Calculated properties

With GGA-PBEsol, we obtain for thortveitite-type In₂Ge₂O₇ (#12) (remark: doubtful) a lowest optical-branch frequency at the BZ center (negative for an imaginary mode) of -65.89 cm^-1. With SevenNet-l3i5 (machine-learned potential), we obtain for InLiO (#123) (-0.75% biaxial strain in the (001) plane) a lowest optical-branch frequency at the BZ center (negative for an imaginary mode) of 127.0 cm^-1. With MACE-MPA-0 (machine-learned potential), we obtain for SnCN₂ (#166) a lowest optical-branch frequency at the BZ center (negative for an imaginary mode) of -87.51 cm^-1. Calculations on Na₂CoMnO₄ (#119) with PET-OMat-S (machine-learned potential) yield a lowest optical-branch frequency at the BZ center (negative for an imaginary mode) of -92.04 cm^-1. Calculations on Ga₃AsSb₂ (#44) with PET-MAD-S 1.6 (machine-learned potential) yield a lowest optical-branch frequency at the BZ center (negative for an imaginary mode) of 65.33 cm^-1. With MACE-MPA-0 (machine-learned potential), we obtain for ordered Ge₀.₂₅Si₀.₇₅ (#160) a lowest optical-branch frequency at the BZ center (negative for an imaginary mode) of 104.2 cm^-1. Calculations on WN (P63mc) with PET-MAD-S 1.6 (machine-learned potential) yield a lowest optical-branch frequency at the BZ center (negative for an imaginary mode) of 85.67 cm^-1. Calculations on GeBiAsTe₄ (#119) with GGA-PBEsol yield a lowest optical-branch frequency at the BZ center (negative for an imaginary mode) of -112.1 cm^-1. Calculations on CoNi3GeSi3 (Pm) with MACE-MPA-0 (machine-learned potential) yield a lowest optical-branch frequency at the BZ center (negative for an imaginary mode) of 132.8 cm^-1. Calculations on AgTaO₃ (#221) (-3% biaxial strain in the (001) plane) with LDA yield a lowest optical-branch frequency at the BZ center (negative for an imaginary mode) of -195.5 cm^-1. With SevenNet-0 (machine-learned potential), we obtain for Cu₂CdSiO₄ (#164) a lowest optical-branch frequency at the BZ center (negative for an imaginary mode) of -39.89 cm^-1. With MACE-MPA-0 (machine-learned potential), we obtain for KNaO (#216) a lowest optical-branch frequency at the BZ center (negative for an imaginary mode) of 160.4 cm^-1.